| Crystal | Symmetry | System | Functional | Remark | Result |
|---|---|---|---|---|---|
| hexagonal boron nitride | - | P_N, Δμi = 0 for all elements, relative to the elemental phases | rev-vdW-DF2 with HSE06 band edges | not converged with the cell's size; not checked against measurements | formation energy with the Fermi level at midgap 5.33 eV; ground-state defect charge for EF − EV = Eg/2 0.00 e |
| B-tantalum pentoxide | C2/c | Pt_Ta, Δμi = 0 for all elements, relative to the elemental phases | r²SCAN with HSE06 band edges | not checked against measurements | formation energy with the Fermi level at midgap 9.45 eV; ground-state defect charge for EF − EV = Eg/2 -1 e |
| orthorhombic tantalum(V) nitride | - | W_i, Δμi = 0 for all elements, relative to the elemental phases | r²SCAN with HSE06 band edges | a lower state may be missing; an unsure finite-size correction; not checked against measurements | formation energy with the Fermi level at midgap -0.20 eV; ground-state defect charge for EF − EV = Eg/2 6 e |
| monoclinic HfO2 | P21/c | Ir on Hf's site, with the pure elements as reservoirs | DFT-HSE06 | a hybrid suits this metal reservoir poorly; not checked against measurements | formation energy with the Fermi level at midgap 9.94 eV; ground-state defect charge for EF − EV = Eg/2 -1 e; formation energy (charge +3, Fermi level at VBM) 7.65 eV; formation energy (charge +2, Fermi level at VBM) 7.71 eV; formation energy (charge +1, Fermi level at VBM) 8.54 eV; formation energy (charge 0, Fermi level at VBM) 10.18 eV |
| aluminum nitride | - | Ru_Al, Δμi = 0 for all elements, relative to the elemental phases | rev-vdW-DF2 with HSE06 band edges | not checked against measurements | formation energy with the Fermi level at midgap 6.73 eV; ground-state defect charge for EF − EV = Eg/2 1 e |
| ferroelectric lithium niobate | - | S_O, Δμi = 0 for all elements, relative to the elemental phases | rev-vdW-DF2 with HSE06 band edges | not checked against measurements | formation energy with the Fermi level at midgap 4.04 eV; ground-state defect charge for EF − EV = Eg/2 2 e |
| tausonite (strontium titanate) | - | B_Ti, Δμi = 0 for all elements, relative to the elemental phases | DFT-HSE06 | a hybrid suits this metal reservoir poorly; not checked against measurements | formation energy with the Fermi level at midgap 4.84 eV; ground-state defect charge for EF − EV = Eg/2 -1 e; formation energy (charge +3, Fermi level at VBM) 2.48 eV; formation energy (charge -1, Fermi level at VBM) 6.51 eV |
| zinc-blende InAs | F-43m | interstitial Zn, with the pure elements as reservoirs | rev-vdW-DF2 with HSE06 band edges | a lower state may be missing; not checked against measurements | formation energy with the Fermi level at midgap 0.70 eV; ground-state defect charge for EF − EV = Eg/2 2 e |
| rutile MgF2 | P42/mnm | interstitial Li, with the pure elements as reservoirs | rev-vdW-DF2 with HSE06 band edges | a lower state may be missing; not checked against measurements | formation energy with the Fermi level at midgap -1.92 eV; ground-state defect charge for EF − EV = Eg/2 1 e |
| Al7GaN8 | Cm | Ni_Ga, ordered alloy, chemical potentials referenced to the elemental phases | r²SCAN with HSE06 band edges | not checked against measurements | formation energy with the Fermi level at midgap 2.98 eV; ground-state defect charge for EF − EV = Eg/2 -1 e |
| CuAu-I AlGaAs2 | - | Ge_As, ordered alloy, chemical potentials referenced to the elemental phases | rev-vdW-DF2 with HSE06 band edges | not checked against measurements | formation energy with the Fermi level at midgap 1.19 eV; ground-state defect charge for EF − EV = Eg/2 -1 e |
| alpha-Si3N4 | P31c | Cd on Si's site, on the 6c site with 4 N neighbours at a mean 1.73 Å, with the pure elements as reservoirs | r²SCAN with HSE06 band edges | not converged with the cell's size; not checked against measurements | formation energy with the Fermi level at midgap 5.74 eV; ground-state defect charge for EF − EV = Eg/2 -2 e |
| sinoite (disilicon dinitride oxide) | - | Al_Si, Δμi = 0 for all elements, relative to the elemental phases | r²SCAN with HSE06 band edges | not checked against measurements | formation energy with the Fermi level at midgap -0.29 eV; ground-state defect charge for EF − EV = Eg/2 -1 e |
| bixbyite scandium oxide | - | P_i, Δμi = 0 for all elements, relative to the elemental phases | rev-vdW-DF2 with HSE06 band edges | a lower state may be missing; an unsure finite-size correction; not checked against measurements | formation energy with the Fermi level at midgap 3.69 eV; ground-state defect charge for EF − EV = Eg/2 3 e |
| Al7BN8 | Cm | Ru_B, ordered alloy, at the chemical-potential limit that minimizes the defect formation energy, μ_Ru = 0 eV and μ_B = -1.72 eV referenced to the elements | r²SCAN with HSE06 band edges | the host itself is unstable; the chemical potentials are unsure; not converged with the cell's size; not checked against measurements | formation energy with the Fermi level at midgap 1.81 eV |
| indium phosphide | - | Sb_P, Δμi = 0 for all elements, relative to the elemental phases | r²SCAN+rVV10 with HSE06 band edges | not checked against measurements | formation energy with the Fermi level at midgap 0.67 eV; ground-state defect charge for EF − EV = Eg/2 0.00 e |
| zinc selenide | - | Fe_i, Δμi = 0 for all elements, relative to the elemental phases | rev-vdW-DF2 with HSE06 band edges | a lower state may be missing; not checked against measurements | formation energy with the Fermi level at midgap 2.52 eV; ground-state defect charge for EF − EV = Eg/2 1 e |
| germanium | - | Ti_Ge, Δμi = 0 for all elements, relative to the elemental phases | rev-vdW-DF2 with HSE06 band edges | an unsure finite-size correction; not checked against measurements | formation energy with the Fermi level at midgap 1.23 eV; ground-state defect charge for EF − EV = Eg/2 0.00 e |
| 3C-SiC | F-43m | Ta on C's site, with the pure elements as reservoirs | rev-vdW-DF2 with HSE06 band edges | not converged with the cell's size; not checked against measurements | formation energy with the Fermi level at midgap 7.82 eV; ground-state defect charge for EF − EV = Eg/2 1 e |
| rutile germanium dioxide | P42/mnm | P_i, Δμi = 0 for all elements, relative to the elemental phases | r²SCAN with HSE06 band edges | a lower state may be missing; an unsure finite-size correction; not checked against measurements | formation energy with the Fermi level at midgap 1.93 eV; ground-state defect charge for EF − EV = Eg/2 5 e |
| zinc telluride | - | C_Te, Δμi = 0 for all elements, relative to the elemental phases | DFT-HSE06 | not checked against measurements | formation energy with the Fermi level at midgap 4.13 eV; ground-state defect charge for EF − EV = Eg/2 -2 e; formation energy (charge 0, Fermi level at VBM) 5.94 eV; formation energy (charge -1, Fermi level at VBM) 6.00 eV; formation energy (charge -2, Fermi level at VBM) 6.46 eV |
| wurtzite cadmium sulfide | - | Co_i, Δμi = 0 for all elements, relative to the elemental phases | rev-vdW-DF2 with HSE06 band edges | a lower state may be missing; not checked against measurements | formation energy with the Fermi level at midgap 1.85 eV; ground-state defect charge for EF − EV = Eg/2 1 e |
| LiNbO3-type lithium tantalate | - | La_Li, Δμi = 0 for all elements, relative to the elemental phases | DFT-HSE06 | a hybrid suits this metal reservoir poorly; not checked against measurements | formation energy with the Fermi level at midgap -3.46 eV; ground-state defect charge for EF − EV = Eg/2 2 e; formation energy (charge +2, Fermi level at VBM) -8.95 eV |
| cristobalite-like GeSe2 | I-42d | W on Ge's site, with the pure elements as reservoirs | rev-vdW-DF2 with HSE06 band edges | not checked against measurements | formation energy with the Fermi level at midgap 1.21 eV; ground-state defect charge for EF − EV = Eg/2 0.00 e |